DFT results

barium nickel tantalate (P-3m1, #164)
functional: r²SCAN+U
electrons per atom (filled shells, Ba 5p): 5.9
band centre from the valence band top (filled shells, Ba 5p): -10.28 eV
electrons per atom (filled shells, Ni 3d): 8.2
band centre from the valence band top (filled shells, Ni 3d): -2.40 eV
electrons per atom (filled shells, Ta 5d): 2.5
band centre from the valence band top (filled shells, Ta 5d): -3.34 eV

Au1 Sc5 Se4 (I4/m, #87)
functional: DFT-r2SCAN
electrons per atom (filled shells, Au 5d): 9.5
band centre from the Fermi level (filled shells, Au 5d): -5.34 eV
electrons per atom (filled shells, Sc 3d): 1.9
band centre from the Fermi level (filled shells, Sc 3d): -2.76 eV
electrons per atom (filled shells, Se 4p): 4.8
band centre from the Fermi level (filled shells, Se 4p): -4.86 eV

Cu9 Mg1 Sb2 (R-3m, #166)
functional: DFT-r2SCAN
electrons per atom (filled shells, Cu 3d): 9.8
band centre from the Fermi level (filled shells, Cu 3d): -3.08 eV
electrons per atom (filled shells, Sb 5s): 1.8
band centre from the Fermi level (filled shells, Sb 5s): -9.33 eV
electrons per atom (filled shells, Sb 5p): 3.7
band centre from the Fermi level (filled shells, Sb 5p): -3.91 eV

Cu1 In1 Se4 Zn2 (I-42m, #121)
functional: DFT-r2SCAN
electrons per atom (filled shells, Cu 3d): 9.8
band centre from the valence band top (filled shells, Cu 3d): -1.40 eV
electrons per atom (filled shells, Zn 3d): 10
band centre from the valence band top (filled shells, Zn 3d): -7.11 eV
electrons per atom (filled shells, In 5s): 1.0
band centre from the valence band top (filled shells, In 5s): -6.72 eV

Mg3 Rh4 Zr1 (R-3m, #166)
functional: DFT-r2SCAN
electrons per atom (filled shells, Zr 4d): 2.9
band centre from the Fermi level (filled shells, Zr 4d): -2.93 eV
electrons per atom (filled shells, Rh 4d): 8.7
band centre from the Fermi level (filled shells, Rh 4d): -2.24 eV

Au5 Ba12 Rh1 (C2/m, #12)
functional: r²SCAN+rVV10
electrons per atom (filled shells, Ba 5p): 6.0
band centre from the Fermi level (filled shells, Ba 5p): -14.45 eV
electrons per atom (filled shells, Rh 4d): 9.1
band centre from the Fermi level (filled shells, Rh 4d): -1.92 eV
electrons per atom (filled shells, Au 5d): 9.8
band centre from the Fermi level (filled shells, Au 5d): -4.97 eV

La7 S5 Sb1 (Cmcm, #63)
functional: r²SCAN+rVV10
electrons per atom (filled shells, La 5d): 2.1
band centre from the Fermi level (filled shells, La 5d): -2.76 eV
electrons per atom (filled shells, La 4f): 0.2
band centre from the Fermi level (filled shells, La 4f): -2.30 eV
electrons per atom (filled shells, Sb 5s): 1.5
band centre from the Fermi level (filled shells, Sb 5s): -9.31 eV

Br3 Cs1 Zn1 (C2/m, #12)
functional: r²SCAN+rVV10
electrons per atom (filled shells, Cs 5p): 6.0
band centre from the valence band top (filled shells, Cs 5p): -6.59 eV
electrons per atom (filled shells, Zn 3d): 10
band centre from the valence band top (filled shells, Zn 3d): -5.45 eV
electrons per atom (filled shells, Br 4p): 5.7
band centre from the valence band top (filled shells, Br 4p): -1.24 eV